First-principles data

formula & case & method & remark & result \\
\hline
α-cristobalite SiO$_{2}$(101) with 4.9 Q³ silanols/nm² & S atom (in CH3O3S; bonded to 3 O and C) of the adsorbed product of the step OH* + MeSO3H → O3SMe* + H2O, coverage 0.61 per nm² & HSE06 ΔSCF on r²SCAN+rVV10 geometries & its lab check passed, but had no case like this; the product may have lower forms & core-level S 2p3/2 binding energy (from the vacuum level of the adsorbate-free surface, calibrated to one measured line) 175.04 eV \\
amorphous In-Zn mixed oxide with a molar In-to-Zn ratio of 1:3 & nearest metal to an H on metal at an O vacancy holding two H (charge +2) & r²SCAN ΔSCF & not checked against measurements; a learned potential made the glass & scatter (1σ) of the core-level Zn 2p binding-energy shift (over 4 sites where that is Zn) 0.29 eV \\